Simulation summary

compound	system	theory	remark	quadrupole coupling C_Q of ¹⁷O [MHz]
InGaZnO4 in a low-density amorphous state at 5.24 g/cm³	O atom (bonded to 2 In and 1 Ga at 1.81 to 2.31 Å), no defects, quench #3	LAK on r2SCAN geometries	such values missed their lab check; a learned potential made the glass	5.10